Calculated properties

## Nb3MoC4 in R-3m
DFT (r2SCAN) results
density: 7.97 g/cm³
energy above competing phases: 82 meV/atom
cohesive energy: 7.36 eV/atom
states at Fermi level: 0.39 per eV per atom